Calculated properties

Formula, Symmetry, System, Method, Remark, Result
monoclinic ZrO2, "P2_1/c, monoclinic", "substitutional Tc impurity at the Zr site (Tc_Zr), net spin moment: 3 μB for charge 0, 2 μB for charge -1", r²SCAN, the host also self-traps holes; such values missed their lab check, emission bandwidth at 0 K for hole capture by a center of charge -1 0.52 eV
3C-SiC, F-43m, "Ru on Si's site, net spin 1 μB at charge +1 and 0 μB at charge 0", DD-r²SCAN, such values missed their lab check, emission FWHM at 0 K for electron capture in charge state +1 0.34 eV; emission bandwidth at 0 K for hole capture by a center of charge 0 0.34 eV
HfZrO4, Pc, "vacancy of O next to a vacancy of Zr, on the O site with 1 Hf + 2 Zr neighbours at a mean 2.11 Å, net spin 0 μB at charge -2 and 1 μB at charge -3", r²SCAN, the host also self-traps holes; such values missed their lab check, emission bandwidth at 0 K for hole capture by a center of charge -3 0.51 eV
baddeleyite-type HfO2, -, "vacancy–H complex (V_O–H_i), O sublattice position coordinated by 4 Hf atoms, mean separation 2.20 Å, total spin magnetization 0 μB (charge state -1), 1 μB (charge state -2)", HSE06, the host also self-traps holes; such values missed their lab check, emission bandwidth at 0 K for hole capture by a center of charge -2 0.47 eV
α-Al2O3, "R-3c, rhombohedral", "substitutional N impurity at the O site (N_O), net spin moment: 1 μB for charge +2, 0 μB for charge +1", DD-r²SCAN, the spin is unsure; such values missed their lab check, emission FWHM at 0 K for electron capture in charge state +2 0.89 eV
wurtzite AlN, P63mc, "Si on Al's site next to a vacancy of N, net spin 1 μB at charge -1 and 0 μB at charge -2, in a metastable form at charge -1", DD-r²SCAN, one charge is never the lowest (negative U); such values missed their lab check, emission bandwidth at 0 K for hole capture by a center of charge -2 0.50 eV
GaP, -, "substitutional Nb impurity at the Ga site (Nb_Ga), net spin moment: 2 μB for charge 0, 1 μB for charge -1", HISS, the spin is unsure; such values missed their lab check, emission bandwidth at 0 K for hole capture by a center of charge -1 0.12 eV
anatase (TiO2), -, "substitutional N impurity at the O site (N_O), spin-polarized, total moment 1 μB at charge state +2 and 0 μB at charge state +1, not the lowest-energy structure but a metastable one at charge state +2", DD-r²SCAN, one charge is never the lowest (negative U); the host also self-traps holes; such values missed their lab check, emission bandwidth at 0 K for hole capture by a center of charge +1 0.58 eV
wurtzite ZnO, P63mc, "N on O's site next to a vacancy of Zn, net spin 2 μB at charge -1 and 1 μB at charge -2", HISS, one charge is never the lowest (negative U); such values missed their lab check, emission bandwidth at 0 K for hole capture by a center of charge -2 0.40 eV
Si, -, "Al–Al complex (Al_Si–Al_Si), net spin moment: 1 μB for charge -1, 0 μB for charge -2", r²SCAN, the pair isn't bound at some charges; one charge would lose its carrier to a band; such values missed their lab check, emission bandwidth at 0 K for hole capture by a center of charge -2 0.16 eV
hexagonal La2O3, -, "substitutional Ge impurity at the La site (Ge_La), net spin moment: 0 μB for charge -1, 1 μB for charge -2", HISS, one charge is never the lowest (negative U); one vibration describes it poorly; the host also self-traps holes; such values missed their lab check, emission bandwidth at 0 K for hole capture by a center of charge -2 0.42 eV
β-Ga2O3, C2/m, "Rh on Ga's site, on the Ga site with 6 O neighbours at a mean 2.00 Å, net spin 1 μB at charge +1 and 0 μB at charge 0", HISS, the host also self-traps holes; such values missed their lab check, emission bandwidth at 0 K for hole capture by a center of charge 0 0.53 eV
cubic Y2O3, Ia-3, "Bi on Y's site, on the Y site with 6 O neighbours at a mean 2.28 Å, net spin 1 μB at charge +1 and 0 μB at charge 0", r²SCAN, one charge is never the lowest (negative U); such values missed their lab check, emission FWHM at 0 K for electron capture in charge state +1 0.58 eV
bixbyite In2O3, "Ia-3, cubic", "N in an interstitial position (N_i), net spin moment: 2 μB for charge +1, 1 μB for charge 0", HISS, the host also self-traps holes; such values missed their lab check, emission bandwidth at 0 K for hole capture by a center of charge 0 0.53 eV
cubic BN, -, "substitutional Mn impurity at the B site (Mn_B), spin-polarized, total moment 1 μB at charge state +1 and 2 μB at charge state 0, not the lowest-energy structure but a metastable one at charge state 0", HISS, a lower electronic state was found; such values missed their lab check, emission FWHM at 0 K for electron capture in charge state +1 0.54 eV; emission bandwidth at 0 K for hole capture by a center of charge 0 0.56 eV
GaN, -, "Al–Li complex (Al_Ga–Li_Ga), net spin moment: 3 μB for charge +1, 2 μB for charge 0", HISS, the same atoms are lower as another defect; the spin is unsure; such values missed their lab check, emission FWHM at 0 K for electron capture in charge state +1 0.45 eV